First-principles data

When Si-H bond cleavage in SiH(SiH₃)₂-H (Si cluster model) by aqueous F⁻ (1 M etchant, no further explicit water, associative path) is calculated with ωB97M-V/SMD//B3LYP-D4 (remark: this method missed its lab check; no saddle was found, so a constrained structure stands in for it; in ωB97M-V/SMD it lies below a neighboring minimum, so is no barrier from that side; with so few waters the separated reactants lie too high, so the etchant seems too reactive), the Gibbs energy of the second transition state relative to the separated reactants (Si-H breaks, 25 °C) is 61.1 kJ/mol.